RPBE gives grain boundary diffusion of Ar along the Σ5 (210)[001] symmetric tilt grain boundary in fcc Rh (remark: the same calculation in r2SCAN missed its lab check) an energy of the substitutional Ar above the most stable state of Ar there of 0.49 eV, an energy of the pair of substitutional Ar and a vacancy on Rh sites above the most stable state of Ar there of 0.00 eV and an energy of the Ar interstitial or interstitialcy above the most stable state of Ar there of 1.47 eV.